amorphous SiO$_{2}$ with 4.1 OH/nm², reaction O-[C3H9Si]* + Hf(MeCp)2Me2 → O-Hf(MeCp)2Me* + [C3H9Si]Me (Hf(MeCp)2Me2 = dimethylbis(methylcyclopentadienyl)hafnium) at a full inhibitor layer of (dimethylamino)trimethylsilane (bound by SiMe3(NMe2) + H* → SiC3H9* + C2H7N; 2.8 per nm²), less one molecule per cell,, 1.45 nm² supercell, gas pressure 10 Pa
functional: transition-state theory on optB88-vdW//r2SCAN+rVV10
remark: not checked against measurements; a higher saddle may lie on the way; from a constrained structure, not a true saddle; one patch of a glass that a learned potential made; the slab has a lower form; with estimated vibrations
log10 of the rate constant of the reaction from the adsorbed state in s⁻¹ (250 °C): -21.3

CH3NCH2 adsorbed on Mo(110)
functional: rev-vdW-DF2
zero-point energy change on adsorption: 0 eV
net Bader charge on the adsorbate: -0.87 e
work function change on adsorption (one adsorbate per 1.12 nm²): -0.53 eV
highest harmonic wavenumber of the adsorbate: 2995 cm-1

low-density amorphous InGaZnO$_{4}$ (4.75 g/cm³), O atom (neighbours Ga at 1.85 Å (which has 4 O), Zn at 1.91 Å (3 O), Ga at 1.92 Å (3 O); 3.11 Å from the defect) at an O vacancy holding two H (charge +1; as H2; the missing O was bonded to 1 Ga and 2 Zn; nearest metals Ga at 1.8 Å, Zn at 2.6 Å, Zn at 2.8 Å, In at 3.1 Å and Ga at 3.7 Å)
functional: HSE06 on r2SCAN geometries
remark: a learned potential made the glass; the structure isn't a minimum in HSE06; this form is never the stable one in HSE06
net s spin on the atom (in its PAW sphere): 0.011 electrons
net p spin on the atom (in its PAW sphere): 0.063 electrons

baddeleyite-type HfO$_{2}$, complex formed by a F-on-O substitution and the H interstitial, ground-state structure at each charge state q
functional: HSE06
remark: its two charges lie on unlike sites or axes; not checked against measurements
transition level above the valence band top at a hydrostatic volume change of -1.5% (0/-2): 5.585 eV
transition level above the valence band top at a hydrostatic volume change of +1.5% (0/-2): 5.502 eV
transition level above the valence band top at +2% biaxial strain in the (001) plane (0/-2): 5.388 eV
transition level above the valence band top at -1% strain under uniaxial stress along [100] (0/-2): 5.583 eV
transition level above the valence band top at +1% strain under uniaxial stress along [100] (0/-2): 5.484 eV

aqueous cleavage of the Ge-S bond of Ge(OH)3-SGeH3 (a cluster model of sulfur-passivated germanium) by F⁻, 3 added explicit waters, c(etchant) = 1 mol/L, along the associative path
functional: PBE0-D3(BJ)/SMD//B3LYP-D4
remark: this method missed its lab check; the change with temperature is unreliable
log10 of the Eyring rate per bond in s⁻¹ (80 °C, 1 mol/L of etchant): 4.5

ZnMe2 adsorbed on hydroxylated anatase TiO2(001), with 4.7 terminal OH per nm², undissociated, 0.78 molecules/nm²
functional: HSE06-D3//r2SCAN+rVV10
remark: not checked against measurements; the real surface's reconstruction is left out
adsorption energy (negative if bound): -0.63 eV

clean GaN(10$\bar{1}$0) surface, surface Ga atom (bonded to 3 N, and to O of the adsorbate; level with the adsorbate-free surface's top heavy atom) beside reacted acetic acid (split into C2H3O2 (on Ga) and H (on N)), coverage 1.01 × 10¹⁴ cm⁻²
functional: HSE06 ΔSCF on r2SCAN+rVV10 geometries
remark: its lab check passed, but had no case like this; its calibration, in a metal, may not carry over; other products may be lower
core-level Ga 2p3/2 binding energy (from the vacuum level of the adsorbate-free surface, calibrated to one measured line): 1121.85 eV

P substituting for Al at the Σ5 (310)[001] symmetric tilt grain boundary in CsCl-type NiAl, most stable site, one solute atom per 0.78 nm²
functional: r2SCAN
shortest P-Ni distance from the solute: 2.24 Å
shortest P-Al distance from the solute: 2.43 Å
Voronoi volume of the P solute: 11.9 Å³